InVO2 (space group R-3m, rhombohedral), applied [0001]–[1-100] shear of +3%; HSE06; net moment: 0.5 μB/atom
AgInTe2 (space group P-4m2); PET-OMAD-S (machine-learned potential); shear modulus (Hill average): 14.72 GPa; Young's modulus (Hill average): 39.35 GPa; elastic constant C11: 64.61 GPa; elastic constant C12: 21.72 GPa; elastic constant C13: 34.01 GPa; elastic constant C33: 52.98 GPa
Ge2O3 (space group P21/c, monoclinic); TASK; mean electron mass: 0.90 m_e
Na3HCl2 (space group P-3m1); DSH; calculated band gap: 7.1 eV
AlBN2 (space group P3m1), -1% biaxial strain in the (0001) plane; rSCAN; calculated smallest direct gap: 5.832 eV
SrRuTeO6 (space group P312, trigonal); optB88-vdW; largest spin moment on one atom: 1.468 μB
ordered GaBr0.75Cl0.25 (space group Cm, monoclinic); rVV10; energy of formation: -0.8 eV/atom
Ag2HgSiS2Se2 (space group C2, monoclinic); PET-OMat-S (machine-learned potential); lowest optical phonon at the zone centre (negative if imaginary): 21.15 cm⁻¹
AlBP2 (space group Pmn21, orthorhombic); HSE06; calculated band gap: 1.3 eV
delafossite ScCuO2 (space group R-3m, rhombohedral); PET-OMat-S (machine-learned potential); mean lattice thermal conductivity at 300 K: 21.17 W/(m K); lattice thermal conductivity across the c axis at 300 K: 15.27 W/(m K); lattice thermal conductivity along the c axis at 300 K: 32.98 W/(m K); mean lattice thermal conductivity at 300 K with a single isotope of each element: 21.76 W/(m K)
TiMoRu3Ni3 (space group P4mm, tetragonal); PBEsol; calculated band gap: 0.0 eV
Ag2HgSiSTe3 (space group Cm, monoclinic); LDA; energy of formation: -0.1 eV/atom
Cd3PFI2 (space group Pm, monoclinic); optB88-vdW; volume: 34 Å³/atom
Ti3RuCN3 (space group R3m, rhombohedral); PBEsol; energy of formation: -1.2 eV/atom
MnCoNi10 (space group C2/m, monoclinic); AM05 (remark: doubtful: it includes the strain energy of another functional's geometry); energy of mixing from MnNi5 and CoNi5 in the Cmmm structure: -3.109 meV/atom
RbNaCdS2 (space group I-4m2, tetragonal); SevenNet-0+D3(BJ) (machine-learned potential); shear modulus (Hill average): 9.26 GPa; Young's modulus (Hill average): 24.73 GPa; elastic constant C11: 50.98 GPa; elastic constant C12: 17.70 GPa; elastic constant C13: 15.20 GPa; elastic constant C33: 32.36 GPa
In3As2Sb (space group P31m, trigonal); r²SCAN0; calculated band gap: 0.9 eV
Y3Mg2Al (space group P4/mmm, tetragonal); r²SCAN; density of states within about 0.2 eV of the Fermi level: 0.839 states/eV per atom; Drude plasma energy (mean over directions): 3.050 eV; Drude plasma energy (in the basal plane): 3.136 eV; Drude plasma energy (along c): 2.869 eV; resistivity times mean free path, ρλ (mean over directions): 18.63 10⁻¹⁶ Ω m²; resistivity times mean free path, ρλ (in the basal plane): 16.75 10⁻¹⁶ Ω m²
ZrIr2Zn (space group P4/mmm, tetragonal), (110) biaxial strain, ε_∥ = +1.5%, ε_⊥ = 0; HSE06 (remark: without LO-TO splitting); top optical phonon: 210 cm-1
Hf4AlAsN2 (space group P-6m2, hexagonal); LDA; calculated band gap: 0.0 eV
Na3AsS4 (space group I-43m, cubic); MACE-MPA-0 (machine-learned potential); volume: 23 Å³/atom
Zn2Si (space group Fm-3m, cubic); HSE06; energy of formation: 0.1 eV/atom
Ti5MoSb2 (space group P-4m2, tetragonal); PBEsol; elastic constant C33: 266.5 GPa; elastic constant C44: 20.86 GPa; Poisson's ratio (Hill average): 0.385; longitudinal speed of sound in a polycrystal: 5.243 km/s; transverse speed of sound in a polycrystal: 2.264 km/s; elastic Debye temperature: 297.5 K
Sr2PtO4 (space group Cmmm, orthorhombic); LDA (remark: doubtful: it includes the strain energy of another functional's geometry); energy of formation: -2.2 eV/atom